Computed values

compound & symmetry & case & method & remark & total magnetic moment per atom [μB per atom] \\
\hline
La2Co2ZnCd & P-3m1 & on the lattice of La2Pd2ZnCd & r2SCAN+rVV10 & - & 0.3 \\
SrV10O15 & Cmce & +1% uniaxial strain along [010] & PBEsol & - & 0.2 \\
NiCoSi & P4/nmm, #129 & same cell size and shape as RuCoSi & PBEsol+SOC & - & 0.1 \\
GaGdO3 & Cmcm, #63 & - & r2SCAN+SOC & - & 1.4 \\
Co2RhNi2Al5 & P4mm, #99 & - & LDA & doubtful & 0.0 \\
LiCa2RuO6 & I4/m, #87 & +1.6% strain along the [110] axis, no transverse cell relaxation & HSE06 & - & 0.1 \\
α-O & C2/m, #12 & -3% (100) biaxial strain & rVV10 & - & 1.0 \\
Co3PtNi2 & P3m1 & - & PBEsol & - & 1.1 \\
Nb4W2CoNi & R-3m, #166 & +2% (0001) biaxial strain & r2SCAN+rVV10 & - & 0.3 \\
FePtNiCu & I-4m2, #119 & - & vdW-DF2 & - & 1.0 \\
V3Se4 & P-1, #2 & - & r²SCAN & - & 0.0 \\
CoIrAl & F-43m & spins parallel & PBEsol & - & 0.7 \\
MnCoTiSi2 & I-4m2, #119 & - & HSE12s & - & 1.0 \\
Co2PtPd & Pmmm, #47 & - & LDA & - & 1.1 \\
Sr2Rh4NiSb3 & P-4m2, #115 & - & mBEEF & - & 0.1 \\
Cs2MnF5 & P4/mmm, #123 & - & PBEsol & not the ground state & 0.5 \\